Crystal  Space group  Functional  Result
Zr3IrPtAuZn3  P-6  DFT-r2SCAN  principal EFG component Vzz at the Zr site 5.28 ×10²¹ V/m²; electric field gradient asymmetry η at the zirconium nucleus 0.33; modulus of the zirconium nuclear quadrupole coupling e²Qq/h 22.5 MHz; highest ν_NQR(Zr) 6.61 MHz; principal EFG component Vzz at the Zn site 2.93 ×10²¹ V/m²; electric field gradient asymmetry η at the zinc nucleus 0.84
orthorhombic CuMnPtS4  No. 74  DFT-r2SCAN  principal EFG component Vzz at the Cu site -2.01 ×10²¹ V/m²; electric field gradient asymmetry η at the copper nucleus 0.39; modulus of the copper nuclear quadrupole coupling e²Qq/h 10.7 MHz; highest ν_NQR(Cu) 5.47 MHz; principal EFG component Vzz at the Mn site -1.33 ×10²¹ V/m²; electric field gradient asymmetry η at the manganese nucleus 0.63
LiTl2SnI5  Cmc21  r2SCAN+rVV10  principal EFG component Vzz at the Li site 0.075 ×10²¹ V/m²; electric field gradient asymmetry η at the lithium nucleus 0.21; modulus of the lithium nuclear quadrupole coupling e²Qq/h 0.073 MHz; highest ν_NQR(Li) 0.037 MHz; principal EFG component Vzz at the Sn site -2.85 ×10²¹ V/m²; electric field gradient asymmetry η at the tin nucleus 0.45
Ba3Ga2  C2/c  DFT-r2SCAN  principal EFG component Vzz at the Ga site -4.75 ×10²¹ V/m²; electric field gradient asymmetry η at the gallium nucleus 0.13; modulus of the gallium nuclear quadrupole coupling e²Qq/h 19.6 MHz; highest ν_NQR(Ga) 9.85 MHz
RbTlHgCl6  P312  r2SCAN+rVV10  principal EFG component Vzz at the Rb site -1.58 ×10²¹ V/m²; electric field gradient asymmetry η at the rubidium nucleus 0.00; modulus of the rubidium nuclear quadrupole coupling e²Qq/h 5.11 MHz; highest ν_NQR(Rb) 2.56 MHz; principal EFG component Vzz at the Tl site -1.11 ×10²¹ V/m²; electric field gradient asymmetry η at the thallium nucleus 0.00
BaCuGe2  R-3m  DFT-r2SCAN  principal EFG component Vzz at the Ba site -2.98 ×10²¹ V/m²; electric field gradient asymmetry η at the barium nucleus 0.00; modulus of the barium nuclear quadrupole coupling e²Qq/h 17.0 MHz; highest ν_NQR(Ba) 8.50 MHz; principal EFG component Vzz at the Cu site -1.59 ×10²¹ V/m²; electric field gradient asymmetry η at the copper nucleus 0.00
V3Cu2  I4/mmm  DFT-r2SCAN  principal EFG component Vzz at the Cu site 0.34 ×10²¹ V/m²; electric field gradient asymmetry η at the copper nucleus 0.36; modulus of the copper nuclear quadrupole coupling e²Qq/h 1.79 MHz; highest ν_NQR(Cu) 0.915 MHz
monoclinic Na3YF7  No. 8  DFT-r2SCAN  principal EFG component Vzz at the Y site -3.72 ×10²¹ V/m²; electric field gradient asymmetry η at the yttrium nucleus 0.75
Sc8IrAl2  Immm  DFT-r2SCAN  principal EFG component Vzz at the Al site -1.08 ×10²¹ V/m²; electric field gradient asymmetry η at the aluminum nucleus 0.41; modulus of the aluminum nuclear quadrupole coupling e²Qq/h 3.82 MHz; highest ν_NQR(Al) 1.11 MHz
Rb3Co(NO3)Cl4  Pnma  r2SCAN+U  principal EFG component Vzz at the Co site -0.54 ×10²¹ V/m²; electric field gradient asymmetry η at the cobalt nucleus 0.98; modulus of the cobalt nuclear quadrupole coupling e²Qq/h 5.44 MHz; highest ν_NQR(Co) 1.05 MHz; principal EFG component Vzz at the N site -0.101 ×10²¹ V/m²; electric field gradient asymmetry η at the nitrogen nucleus 0.30
trigonal RbFe(SeO4)2  No. 150  r2SCAN+U  principal EFG component Vzz at the Se site -7.23 ×10²¹ V/m²; electric field gradient asymmetry η at the selenium nucleus 0.00
tetragonal Rh3Sn  No. 139  DFT-r2SCAN  principal EFG component Vzz at the Sn site -1.89 ×10²¹ V/m²; electric field gradient asymmetry η at the tin nucleus 0.00